DFT results

BaSrGa2Si2 [P-3m1] by r²SCAN -> imaginary part of the dielectric constant due to interband transitions at 0.5 eV 7.1, imaginary part of the dielectric constant due to interband transitions at 0.75 eV 10, imaginary part of the dielectric constant due to interband transitions at 1 eV 11, imaginary part of the dielectric constant due to interband transitions at 1.25 eV 7.5, imaginary part of the dielectric constant due to interband transitions at 1.5 eV 5.7, imaginary part of the dielectric constant due to interband transitions at 2 eV 9.2